First-principles data

cubic Cs2MnBr6(1 1 1) slab in No. 225, slab thickness = 12.2 Å by DFT-r2SCAN => electron affinity 5.42 eV
vanadium(IV) selenide (VSe2), freestanding sheet by DFT-PBEsol => electron affinity 5.44 eV
magnesium telluride (MgTe), slab cut parallel to the (010) plane, t ≈ 14 Å, outermost Te atoms replaced with S by HSE12 => electron affinity 3.10 eV
tetragonal Cs2YbCl4(1 0 0) slab in No. 139, slab thickness = 10.6 Å by v2-sregTM (remark: 4f levels left out) => electron affinity 1.29 eV
InAl4N5 in I-4, (100) surface, 10.6 Å film by DFT (LDA) => electron affinity 5.31 eV
monoclinic CoSbS3 in No. 12, freestanding sheet, 1-layer slab by rev-vdW-DF2 => electron affinity 5.12 eV
monoclinic MgHgS2(0 1 0) slab in No. 8, slab thickness = 8.2 Å by DFT-HSE06 => electron affinity 3.95 eV
FeAsTe in P21/c, (100) surface, 11.2 Å film by WC => electron affinity 4.69 eV
Cs2In2As2S, slab cut parallel to the (110) plane, thickness ≈ 12 Å, indices referred to the ordered cell, Rb substituted for the outermost Cs by HSE12 => electron affinity 2.15 eV
monoclinic Zn6S5Se(1 0 0) slab in No. 5, slab thickness = 17.2 Å by HSE12 => electron affinity 3.25 eV
hexagonal NaBC(11-20) slab in No. 194, slab thickness = 7.0 Å by r²SCAN+D3(BJ)-ATM => electron affinity 1.78 eV
rhombohedral Cd4HgSe2Te3(0 1 0) slab in No. 160, slab thickness = 9.0 Å by HSEsol => electron affinity 4.00 eV
trigonal NaIrS2(11-20) slab in No. 164, slab thickness = 9.1 Å by DFT-HSE06 => electron affinity 3.87 eV
ZnAl4As4Se in R3m, (11-20) surface, 4.0 Å film by sX-LDA => electron affinity 3.75 eV
rhombohedral barium hexafluoronickelate(IV) (BaNiF6) in No. 166, (11-20) face, slab thickness = 3.7 Å by SG4 => electron affinity 6.43 eV
rhombohedral GeSi5(10-11) slab in No. 155, d_slab = 11.1 Å, hydrogen termination by optB86b-vdW => electron affinity 3.58 eV
orthorhombic GaAl4PAs4(1 0 0) slab in No. 44, slab thickness = 6.0 Å by DFT-HSE06 => electron affinity 4.86 eV
monoclinic Sr4SbBr5(1 0 0) slab in No. 12, slab thickness = 9.2 Å by sX-LDA => electron affinity 2.15 eV
orthorhombic PbSnS2(1 0 0) slab in No. 59, slab thickness = 4.1 Å by vdW-DF-cx => electron affinity 3.41 eV
cubic Rb2AgNiF6(1 1 0) slab in No. 225, slab thickness = 5.9 Å by DFT-PBEsol => electron affinity 5.17 eV
tetragonal Fr5HF4(1 1 0) slab in No. 87, slab thickness = 13.7 Å by DFT-r2SCAN => electron affinity 0.42 eV
Ti2GeO6 in C2/c, (010) surface, 12.3 Å film by DFT-HSE06 => electron affinity 2.84 eV
Ge2SnF8, neutral F vacancy (site 1 of 3) in a sheet, 33-atom cell by DFT-PBEsol (remark: doubtful) => electron affinity 5.15 eV
monoclinic Mg2CdZnS4(0 1 0) slab in No. 8, slab thickness = 6.0 Å by DFT-HSE06 => electron affinity 3.04 eV